DFT results

GGA-PBEsol run on Ti₃Cr₂N₄ (C2/m), at 4 GPa finished: density of states N(E) averaged over approximately E_F ± 0.2 eV = 0.500 states/eV per atom, modulus of rigidity (Hill average) = 172.5 GPa, isotropic Young's modulus in the Voigt–Reuss–Hill (VRH) scheme = 431.4 GPa, polycrystalline Poisson's ratio ν (Hill average) = 0.250, longitudinal wave speed c_L in a polycrystal = 9.344 km s⁻¹, transverse elastic wave velocity in the polycrystal = 5.394 km s⁻¹